Computed values

r2SCAN meta-GGA run on GeHf3N2 (space group P63/mmc), neutral Ge-site vacancy (VGe) finished: M_tot(with vacancy) − M_tot(pristine) = 0.00 μ_B
r²SCAN+U run on titanium vanadium oxide (TiV2O4) (space group Fd-3m), neutral vanadium-site vacancy (v_V) finished: M_tot(with vacancy) − M_tot(pristine) = 1 μ_B
r2SCAN meta-GGA run on hafnium niobium nitride (Hf4NbN4) (space group I4/m), neutral N-site vacancy (VN) finished: M_tot(with vacancy) − M_tot(pristine) = 0.00 μ_B
r²SCAN+rVV10 run on magnesium mercury cadmium sulfide (Mg2HgCdS4) (space group P-4m2), neutral Cd-site vacancy (VCd) finished: M_tot(with vacancy) − M_tot(pristine) = 0.00 μ_B
r2SCAN meta-GGA run on barium indium nitride (Ba3InN) (space group C2/m), neutral N-site vacancy (VN) finished: M_tot(with vacancy) − M_tot(pristine) = 0.55 μ_B
r2SCAN meta-GGA run on Ca4PtGa3 (space group Pmm2), neutral Ca vacancy finished: M_tot(with vacancy) − M_tot(pristine) = 0.00 μ_B
r2SCAN meta-GGA run on LuGaO3 (space group P63cm), neutral O vacancy finished: M_tot(with vacancy) − M_tot(pristine) = 0.00 μ_B
r2SCAN meta-GGA run on Rh5Ir3 intermetallic (space group P4/mmm), neutral Ir-site vacancy (VIr) finished: M_tot(with vacancy) − M_tot(pristine) = 0.00 μ_B
r2SCAN meta-GGA run on BN2Sm (space group R-3c), neutral N-site vacancy (VN) (remark: 4f moments left out) finished: M_tot(with vacancy) − M_tot(pristine) = 1 μ_B
r²SCAN+U run on wolframite NiO4W, neutral O-site vacancy (VO) finished: M_tot(with vacancy) − M_tot(pristine) = 0.00 μ_B
r²SCANh run on GeHg2Se4 (space group I-4), neutral Se-site vacancy (VSe) finished: M_tot(with vacancy) − M_tot(pristine) = 0.00 μ_B
r²SCAN+rVV10 run on gamma-GeSe4Sr2, neutral Se-site vacancy (VSe) finished: M_tot(with vacancy) − M_tot(pristine) = 0.00 μ_B
r2SCAN meta-GGA run on orthorhombic N2SiZn (space group Pna21), neutral Zn-site vacancy (VZn) finished: M_tot(with vacancy) − M_tot(pristine) = 2 μ_B
r2SCAN meta-GGA run on erbium tantalum nitride (ErTa2N4) (space group Cmcm), neutral N-site vacancy (VN) (remark: 4f moments left out) finished: M_tot(with vacancy) − M_tot(pristine) = 0.00 μ_B
r2SCAN meta-GGA run on AgAsIn2Se2 (space group I-4m2), neutral In-site vacancy (VIn) finished: M_tot(with vacancy) − M_tot(pristine) = 0.00 μ_B
r2SCAN meta-GGA run on calcium indium phosphide (CaIn2P2) (space group P63/mmc), neutral In-site vacancy (VIn) finished: M_tot(with vacancy) − M_tot(pristine) = 0.00 μ_B
r2SCAN meta-GGA run on CsNd2CuSe4 (space group Cmcm), neutral Cu vacancy (remark: 4f moments left out) finished: M_tot(with vacancy) − M_tot(pristine) = 0.00 μ_B
r2SCAN meta-GGA run on indium gallium nitride (InGa2N3) (space group P63mc), neutral Ga-site vacancy (VGa) finished: M_tot(with vacancy) − M_tot(pristine) = 0.00 μ_B
r2SCAN meta-GGA run on AsBa2NiO3Sc (space group P4/nmm), neutral O-site vacancy (VO) finished: M_tot(with vacancy) − M_tot(pristine) = 0.75 μ_B
r²SCAN+U run on CrVO4-type VPO4 (space group Cmcm), neutral V vacancy finished: M_tot(with vacancy) − M_tot(pristine) = 1 μ_B
r²SCAN+rVV10 run on terbium mercury selenide (Tb6HgSe4) (space group Cmcm), neutral Se-site vacancy (VSe) (remark: 4f moments left out) finished: M_tot(with vacancy) − M_tot(pristine) = 0.00 μ_B
r²SCAN+rVV10 run on lithium tin telluride (LiSnTe2) (space group C2/c), neutral Sn-site vacancy (VSn) finished: M_tot(with vacancy) − M_tot(pristine) = 0.00 μ_B
r2SCAN meta-GGA run on trechmannite AgAsS2, neutral S-site vacancy (VS) finished: M_tot(with vacancy) − M_tot(pristine) = 0.00 μ_B
r²SCAN+D4 run on BiGeTe3 (space group P-31m), neutral Te-site vacancy (VTe) finished: M_tot(with vacancy) − M_tot(pristine) = 0.00 μ_B
r2SCAN meta-GGA run on yttrium cadmium nitride (Y3CdN) (space group Imma), neutral N-site vacancy (VN) finished: M_tot(with vacancy) − M_tot(pristine) = 0.00 μ_B
r2SCAN meta-GGA run on magnesium tantalum oxide (MgTa2O6) (space group Pbcn), neutral O-site vacancy (VO) finished: M_tot(with vacancy) − M_tot(pristine) = 0.00 μ_B
r2SCAN meta-GGA run on Mg2Ir5GeB2 (space group P4/mbm), neutral Mg vacancy finished: M_tot(with vacancy) − M_tot(pristine) = 0.00 μ_B
r²SCAN+rVV10 run on silver scandium selenide (AgScSe2) (space group P212121), neutral Se-site vacancy (VSe) finished: M_tot(with vacancy) − M_tot(pristine) = 0.00 μ_B
HSE06 hybrid DFT run on Li2O3Si (space group Cmc21), neutral O-site vacancy (VO) finished: M_tot(with vacancy) − M_tot(pristine) = 0.00 μ_B
r2SCAN meta-GGA run on Ta3ZnN (space group Cmcm), neutral N vacancy finished: M_tot(with vacancy) − M_tot(pristine) = 0.00 μ_B
r2SCAN meta-GGA run on scandium hafnium nitride (Sc3Hf5N8) (space group R-3m), neutral N-site vacancy (VN) finished: M_tot(with vacancy) − M_tot(pristine) = 0.00 μ_B
r2SCAN meta-GGA run on Pt2HfSi (space group Pnma), neutral Hf vacancy finished: M_tot(with vacancy) − M_tot(pristine) = 0.00 μ_B